compound  space group  case  method  remark  result
clean Mo(110) surface  -  reaction [C5H7O2]* + Ru(EtCp)2 → EtCp* + [C5H7O2]Ru(EtCp)* (Ru(EtCp)2 = bis(ethylcyclopentadienyl)ruthenium) at a full inhibitor layer of acetylacetone (enol) (bound by Hacac → C5H7O2* + ½ H2; 3.3 per nm²), 1.54 nm² cell  optB88-vdW//r²SCAN+rVV10  not checked against measurements; from a constrained structure, not a true saddle  transition-state level, with the zero of energy at the separated reactants 4.56 eV; reaction barrier from the adsorbed state 5.38 eV
gas-phase dissociation SiH2(NMe2)2 → SiH2(NMe2) + NMe2  -  -  r²SCAN-D4//ωB97X-D3(BJ)  not checked against measurements  bond dissociation energy at 0 K 3.58 eV
reaction Co(Cp)* → Co* + (Cp)* on Co/Si-terminated CoSi2(110)  -  -  rev-vdW-DF2  -  dTS(Co-C), breaking bond 2.67 Å; ν‡ (magnitude of the imaginary frequency, fixed slab) 40 cm-1; total net Bader charge of the adsorbed species in the TS geometry -0.50 e; E_ZPE(TS) − E_ZPE(IS) -0.04 eV
InGaZnO4  P2/m  Ga on Zn's site next to Zn on Ga's site, Ga and Zn ordered in rows, charge +1, spin 1/2, about C1 symmetry, nucleus: Zn with 4 O at 1.93 to 2.05 Å, part of the defect, 2.49 Å from the atom with the most spin  HSE06  the isotropic part lacks core polarization  principal component of A(⁶⁷Zn) with the smallest absolute value -19.9 MHz; ⁶⁷Zn HFC tensor eigenvalue of intermediate magnitude -25.8 MHz; zinc-67 hyperfine interaction along the principal axis of strongest coupling -28.0 MHz
initially bare α-Al2O3(0001), after adsorbing 0.7 HBr per nm²  -  reaction HBr(g) → HBr(surface, split or whole), 1.37 nm² cell  rev-vdW-DF2//r²SCAN+rVV10  not checked against measurements  ΔEr averaged over coverage from 0 to this value -2.06 eV
(001)-oriented rock-salt MgO/CaO superlattice  -  1 and 1 cation planes in turn, stress-free, space group P4/mmm, pseudocubic axes a ≤ b  PBEsol on r²SCAN+rVV10 geometries  not checked against measurements  mean O Born charge Z* parallel to a -2.22 e; ⟨Z*bb⟩ of O -2.22 e; avg. O Born effective charge (BEC, cc component) -2.21 e
CaF2  Fm-3m  vacancy of Ca next to a vacancy of F, in its lowest form at each charge  r²SCAN  not checked against measurements  (−/2−) level relative to the valence band maximum 7.74 eV; pressure coefficient of ε(-1/-2) − EV 50 meV/GPa; pressure coefficient of the energy separation from the (-1/-2) level up to the CBM 17 meV/GPa
isolated slab with 16 metal-atom layers built from bulk P21/c Hf0.5Zr0.5O2 in the (011) orientation  -  Hf and Zr in alternate planes, bare  LDA on r²SCAN+rVV10 geometries  not checked against measurements  γ_surf (mean of both faces) 1.8 J m-2; relative energy ΔE referenced to monoclinic P21/c bulk 257.7 meV per cation; abs. face-to-face vacuum-level offset 0.04 eV